Simulation summary

Within DFT (PBEsol), PdPtSi2(010) [P21/m] (7.1 Å thick layer) is found to have a surface energy γ of 1.69 J m⁻².